First-principles data

Task: estimate the DFT-LDA result for neutral interstitial platinum in intermetallic BaPtAl6 in P4/mmm (32-atom cell, μ_i = μ_i(pure element)) (remark: doubtful: it includes the strain energy of another functional's geometry).
Answer: energy of formation -1.12 eV

Q: What does DFT (PBEsol) give for a neutral silicon monovacancy (next to 1 Co, 3 Ni and 6 Si) in titanium cobalt nickel silicide (Ti2CoNi2Si10) in R-3m (45-atom cell, μ_i = μ_i(pure element))?
A: The energy of formation is 1.84 eV.

Task: estimate the r2SCAN meta-GGA result for a neutral tungsten monovacancy (site 2 of 3) in tantalum tungsten molybdenum nitride (TaW3Mo3N7) in Cm (42-atom cell, μ_i = μ_i(pure element)).
Answer: energy of formation -1.84 eV

Task: estimate the PET-OMat-S (machine-learned potential) result for a neutral palladium monovacancy in intermetallic CaPd2Sn in P6_3/mmc (32-atom cell, μ_i = μ_i(pure element)).
Answer: energy of formation 1.18 eV

Task: estimate the r²SCAN+D3(BJ)-ATM result for a neutral cadmium monovacancy (site 2 of 5) in Cd7HgS7Se in Cm (32-atom cell, μ_i = μ_i(pure element)) (remark: doubtful: the cell isn't fully relaxed).
Answer: energy of formation 4.47 eV

Q: What does HSE06 hybrid DFT give for a neutral aluminum monovacancy (site 2 of 6) in Al6P2As3Sb in Pmm2 (24-atom cell, μ_i = μ_i(pure element)) (remark: doubtful: it includes the strain energy of another functional's geometry)?
A: The energy of formation is 5.30 eV.

Task: estimate the r²SCAN+D3(BJ) result for a neutral niobium-on-molybdenum antisite defect (next to 3 C and 3 N) in NbMo3C2N2 in P-6m2 (32-atom cell, μ_i = μ_i(pure element)).
Answer: energy of formation -0.94 eV

Task: estimate the r²SCAN+rVV10 result for a neutral ruthenium monovacancy in vanadium ruthenium silicide (V5RuSi2) in P-4m2 (32-atom cell, μ_i = μ_i(pure element)).
Answer: energy of formation 4.00 eV

Q: What does MACE-MPA-0 (machine-learned potential) give for a neutral oxygen monovacancy in LaOH in F-43m (24-atom cell, μ_i = μ_i(pure element))?
A: The energy of formation is 6.29 eV.

Task: estimate the BEEF-vdW result for a neutral palladium monovacancy (5-fold site) in intermetallic La2Pd3InSn4 in P-4m2 (30-atom cell, μ_i = μ_i(pure element)) (remark: doubtful: it includes the strain energy of another functional's geometry).
Answer: energy of formation 0.67 eV

Q: What does r²SCAN+D3(BJ)+SOC give for a neutral Pt vacancy (next to 3 Se and 3 Te) in Hf2Pt2Se5Te3 in Pm (24-atom cell, from the pure elements) (remark: doubtful: it includes the strain energy of another functional's geometry)?
A: The energy of formation is 2.24 eV.

Q: What does r2SCAN meta-GGA give for a neutral chromium-on-hafnium antisite defect in chromium hafnium germanide (Cr4Hf2Ge5) in Ibam (44-atom cell, μ_i = μ_i(pure element)) (remark: doubtful)?
A: The energy of formation is -0.87 eV.

Q: What does DFT (PBEsol) give for a neutral oxygen monovacancy (site 2 of 4) in copper indium tungsten oxide (CuInW2O8) in P2 (24-atom cell, μ_i = μ_i(pure element))?
A: The energy of formation is 4.88 eV.

Task: estimate the DFT (PBEsol) result for neutral interstitial silver in intermetallic Sr3NiAg in P-1 (30-atom cell, μ_i = μ_i(pure element)).
Answer: energy of formation 0.29 eV

Task: estimate the MACE-MPA-0 (machine-learned potential) result for a neutral cobalt monovacancy (site 5 of 5) in intermetallic Co7Ni5 in Pmm2 (Co-rich environment, 36 atoms per supercell).
Answer: energy of formation 1.68 eV

Q: What does r²SCAN+rVV10 give for a neutral iridium-on-titanium antisite defect (site 1 of 2) in intermetallic Ti5TaIr2 in P-4m2 (32-atom cell, μ_i = μ_i(pure element)) (remark: doubtful: it includes the strain energy of another functional's geometry)?
A: The energy of formation is -1.18 eV.

Task: estimate the vdW-DF3-opt2 result for a neutral La interstitial in La4Zn3Bi8 in Fmm2 (30-atom cell, from the pure elements) (remark: doubtful: it includes the strain energy of another functional's geometry).
Answer: energy of formation 1.40 eV

Q: What does rev-vdW-DF2 give for a neutral tin monovacancy in SnPtS3Te in P3m1 (24-atom cell, μ_i = μ_i(pure element))?
A: The energy of formation is 0.97 eV.

Q: What does MS0 give for a neutral Ti vacancy (next to 8 Ni and 6 Ti) in Ti3MoNi2 in P4/mmm (24-atom cell, from the pure elements) (remark: doubtful: it includes the strain energy of another functional's geometry)?
A: The energy of formation is 2.43 eV.

Task: estimate the DFT (PBEsol) result for a neutral Si-on-Ge antisite (site 1 of 3) in SnSi7C2Ge6 in Imm2 (32-atom cell, from the pure elements).
Answer: energy of formation -0.09 eV

Task: estimate the HSE06 hybrid DFT result for a neutral tungsten monovacancy in intermetallic WZn6 in Fm-3m (Zn-rich environment, 28 atoms per supercell) (remark: doubtful: it includes the strain energy of another functional's geometry).
Answer: energy of formation 2.58 eV

Q: What does HSE06 hybrid DFT give for a neutral Ge-on-Be antisite in BeAcGeH in P3m1 (36-atom cell, from the pure elements) (remark: doubtful: it includes the strain energy of another functional's geometry)?
A: The energy of formation is 0.99 eV.

Q: What does DFT (PBEsol) give for a neutral As vacancy (site 1 of 2) in YScAs2O8 in I-4m2 (36-atom cell, from the pure elements)?
A: The energy of formation is 12.79 eV.

Q: What does r2SCAN meta-GGA give for a neutral silicon-on-carbon antisite defect in Zr4SiC2 in P2_1/m (28-atom cell, μ_i = μ_i(pure element))?
A: The energy of formation is 1.99 eV.